Calculated properties

Calculations on Hf6NbIr5 (Cmmm) with DFT-r2SCAN yield an ε′(633 nm) of 2.0 and a dielectric loss factor ε″ at 633 nm wavelength of 23.
Calculations on Ag4In5 (C2/m, #12) with DFT-r2SCAN yield an ε′(633 nm) of -26 and a dielectric loss factor ε″ at 633 nm wavelength of 22.
With DFT-r2SCAN, we obtain for TiTaCAs (P-6m2, #187) an ε′(633 nm) of 1.3 and a dielectric loss factor ε″ at 633 nm wavelength of 22.
With DFT-r2SCAN, we obtain for BaAg3Ga2 (Cmcm, #63) an ε′(633 nm) of -8.3 and a dielectric loss factor ε″ at 633 nm wavelength of 16.